r2SCAN meta-GGA run on AgCu2Sn4 (R-3m) finished: density = 7.883 g/cm³, mean distance to the nearest neighbour = 2.712 Å, lattice constant a = 4.367 Å, lattice constant c = 27.16 Å, mean distance from the Ag site to its 8 nearest neighbours = 2.857 Å
r2SCAN meta-GGA run on Al₃Nb₄ (I4/mmm, No. 139), biaxial ε_∥ = +3%, (001) plane finished: strain normal to the (001) plane = -2.029 %
GGA-PBEsol run on AlGaYZn₂ (P222₁, No. 17) finished: volume = 18 Å³ per atom
WC run on Co₃Ir₂Rh (Pmm2, No. 25) finished: computed band gap = 0.0 eV
r2SCAN meta-GGA run on La₆O₂Sn₃ (I4/mmm, No. 139), biaxial ε_∥ = +0.8%, (001) plane finished: strain normal to the (001) plane = -0.517 %
BEEF-vdW run on IrTaTi₂ (P4₂/mmc, No. 131) finished: density of states within about 0.2 eV of the Fermi level = 1.090 states/eV per atom, energy relative to the Ama2 structure = 3.40 meV/atom
PET-OMat-S (machine-learned potential) run on FeSn₅ (I4/mcm, No. 140) finished: elastic constant C44 = 9.84 GPa, Poisson's ratio (Hill average) = 0.363, longitudinal speed of sound in a polycrystal = 3.137 km/s, transverse speed of sound in a polycrystal = 1.454 km/s, elastic Debye temperature = 167.8 K
EAM (force field) run on Co₂NiPt (P4/mmm, No. 123) (remark: without LO-TO splitting) finished: highest zone-center phonon frequency = 282 cm⁻¹
PET-OMat-S (machine-learned potential) run on Al₁₂Nb₂Ta (Cm, No. 8) finished: lowest optical phonon at the zone centre (negative if imaginary) = 62.71 cm⁻¹
r2SCAN-L run on AlMn₅Pb₂ (I4/mmm, No. 139) finished: net magnetic moment = 1.7 μB per atom
mBJ run on BiFS (P3m1, No. 156) finished: mean electron effective mass = 0.44 electron masses
DD-RSH-CAM run on Cd₂MgSSe₂ (Cm, No. 8) finished: computed smallest direct gap = 2.869 eV
SevenNet-l3i5 (machine-learned potential) run on MoPt₃Si₂ (P4/mmm, No. 123) finished: lowest optical phonon at the zone centre (negative if imaginary) = -94.50 cm⁻¹
PET-OMat-S (machine-learned potential) run on MgTe (R3m, No. 160) finished: shear modulus (Hill average) = 10.90 GPa, Young's modulus (Hill average) = 29.40 GPa, elastic constant C11 = 48.48 GPa, elastic constant C12 = 27.59 GPa, elastic constant C13 = 21.51 GPa, elastic constant C33 = 53.35 GPa
r2SCAN meta-GGA run on Ni₅Pt₄ (I4/mmm, No. 139), biaxial ε_∥ = +0.8%, (001) plane finished: net magnetic moment = 0.6 μB per atom
MACE-MPA-0 (machine-learned potential) run on CrCu4 (I4/m) finished: lowest optical phonon at the zone centre (negative if imaginary) = 138.8 cm⁻¹
PBEsol+DMFT run on TiAlO3 (Pnma), +3% biaxial strain in the (001) plane finished: computed band gap = 0.8 eV
HSE06 hybrid DFT run on RhSi₂Zn (P4/nmm, No. 129) finished: computed band gap = 0.0 eV
B1WC run on 36H-CSi finished: computed smallest direct gap = 3.975 eV [measured: CSi (cubic, F-43m): smallest direct gap 6.0 eV (300 K)]
DFT-LDA run on CMo₂Zn₂ (P6₃/mmc, No. 194) finished: density of states within about 0.2 eV of the Fermi level = 0.760 states/eV per atom
r2SCAN+D3(BJ) run on F₃I (P1̄, No. 2) finished: volume = 17 Å³ per atom
GGA-PBEsol run on NaScAsH (P63mc), on the lattice of NaAlAsH finished: mean distance to the nearest neighbour = 2.181 Å, mean distance from the Sc site to its first shell of neighbours = 1.918 Å
DFT-LDA run on Mn₄NiTa₅ (P4/mmm, No. 123), at 16 GPa finished: density of states within about 0.2 eV of the Fermi level = 0.559 states/eV per atom
rSCAN run on Sr2GeS3 (C2/c) (remark: doubtful: it includes the strain energy of another functional's geometry) finished: formation energy = -1.7 eV per atom